compound, symmetry, case, functional, calculated band gap [eV]
Ga2AlPSb2, P3m1, -, HSE06, 0.00
Ca2OF2, "Cmmm, orthorhombic", on the lattice of Sr2OF2, LDA, 2.61
CrOCl (chromium(III) oxychloride), -, "sheet, +2.4% biaxial strain in its plane", HSE06, 3.35
MoSTe, "P3m1, trigonal", "+2% biaxial strain in the (0001) plane, other dimensions held", r²SCAN+rVV10, 0.00